According to LAK ΔSCF on r2SCAN geometries, an In atom (with a share of the trapped electrons; neighbours O at 2.14, 2.29 and 2.37 Å; H at 2.16 Å; nearest metal In at 2.96 Å; 1.62 Å from the defect) at an O vacancy holding one H (charge -1; as H on metal; the missing O was bonded to 3 In; nearest metals In at 1.6 Å, In at 2.1 Å, In at 2.2 Å, Ga at 2.9 Å and Ga at 3.5 Å) in a-InGaZnO4 obtained at a quenching rate of 3 K ps⁻¹ (remark: not checked against measurements; a learned potential made the glass; metals trap two of the electrons, and in HSE06 such forms are almost never as stable as charge +1; without the cell's charged background, about 0.2 eV higher per unit of positive charge) has a core-level In 3d binding-energy shift (relative to its element's mean in the defect-free film) of -0.35 eV.